Calculated properties

Compound	Symmetry	Case	observed	Theory	Result
ZrTaCo4	F-43m, no. 216	-	-	r2SCAN	ρ_calc 10.54 g/cc; energy relative to competing phases 98 meV atom⁻¹; cohesive energy per atom 5.51 eV per atom; N(E_F) 0.81 per eV per atom
C6H4B2O4	Pbca, no. 61	-	-	r2SCAN+rVV10	ρ_calc 1.70 g/cc; energy relative to competing phases 430 meV atom⁻¹; cohesive energy per atom 5.60 eV per atom
Ta16AgC8As7	P-6m2, no. 187	-	-	r2SCAN	ρ_calc 13.20 g/cc; energy relative to competing phases 57 meV atom⁻¹; cohesive energy per atom 7.20 eV per atom; N(E_F) 0.31 per eV per atom
CoB	Cmcm	no spin	CoB (Pnma): density 7.25 g/cm³ (single crystal, 291 K, specific gravity)	r2SCAN	ρ_calc 7.59 g/cc; cohesive energy per atom 5.73 eV per atom; N(E_F) 0.313 per eV per atom
Y6Pt2Al	Immm, no. 71	-	-	r2SCAN	ρ_calc 6.65 g/cc; energy relative to competing phases 23 meV atom⁻¹; cohesive energy per atom 5.17 eV per atom; N(E_F) 0.74 per eV per atom
CsCrV2O7	P2/c	-	-	r2SCAN+U	ρ_calc 4.52 g/cc; energy relative to competing phases 14 meV atom⁻¹
SrCrF4	I4/mcm, no. 140	-	SrCrF4 (I-4c2): density 4.11 g/cm³ (direct density measurement)	r2SCAN+U	ρ_calc 4.07 g/cc; energy relative to competing phases -6 meV atom⁻¹
Pb5Bi4	P21/m, no. 11	-	-	r2SCAN+rVV10	ρ_calc 10.64 g/cc; energy relative to competing phases 33 meV atom⁻¹; cohesive energy per atom 2.82 eV per atom; N(E_F) 0.45 per eV per atom
FePO4·H2O	C2/c, no. 15	-	-	r2SCAN+U	ρ_calc 3.19 g/cc; energy relative to competing phases -6 meV atom⁻¹
epsilon-Cu3Sn	Pmmn, no. 59	-	density 8.9 g/cm³ (orthorhombic Cu3Ti type)	r2SCAN+rVV10	ρ_calc 9.29 g/cc; energy relative to competing phases 18 meV atom⁻¹; cohesive energy per atom 3.95 eV per atom; N(E_F) 0.26 per eV per atom
MnZn15Ge16P32	I-4, no. 82	-	-	r2SCAN	ρ_calc 4.14 g/cc; energy relative to competing phases 5 meV atom⁻¹; cohesive energy per atom 3.34 eV per atom
AlAsSe3	Cmc21, no. 36	-	-	r2SCAN+rVV10	ρ_calc 4.57 g/cc; energy relative to competing phases 50 meV atom⁻¹; cohesive energy per atom 3.50 eV per atom
orthorhombic perovskite BTO	-	-	BaTiO3 (phase not stated): density 6.02 g/cm³ (with 0.45 wt% Fe2O3)	r2SCAN	ρ_calc 5.94 g/cc; energy relative to competing phases -40 meV atom⁻¹; cohesive energy per atom 6.44 eV per atom
Ta3W4	I4/mmm, no. 139	-	-	r2SCAN	ρ_calc 18.21 g/cc; energy relative to competing phases 4 meV atom⁻¹; cohesive energy per atom 8.07 eV per atom; N(E_F) 0.56 per eV per atom
zinc triflate	R-3, no. 148	-	-	r2SCAN+rVV10	ρ_calc 2.88 g/cc; energy relative to competing phases 127 meV atom⁻¹; cohesive energy per atom 4.29 eV per atom
monoclinic InGaO3	-	-	-	r2SCAN+rVV10	ρ_calc 6.32 g/cc; energy relative to competing phases 10 meV atom⁻¹; cohesive energy per atom 4.87 eV per atom